Computed values

Formula & Symmetry & Theory & Volumetric mass density [g/cm³] & Decomposition energy (negative if stable) [meV/atom] & Cohesion energy [eV per atom] \\
\hline
AlF$_6$KNi & P312 & r2SCAN+rVV10 & 3.14 & 29 & 4.85 \\
Cl$_3$CrRb & P6$_3$/mmc & GGA-PBE & 2.97 & 86 & 3.23 \\